Computed values

compound, system, functional, remark, 298 K enthalpy referenced to the isolated reactants [kJ mol⁻¹]
"reaction intermediate (MoOCl3 + SiCl2 → MoO(SiCl3)Cl2, insertion, gas phase)", "doublet, with both the old and the new bonds", r2SCAN-D4//ωB97X-D3(BJ), not checked against measurements, -134.2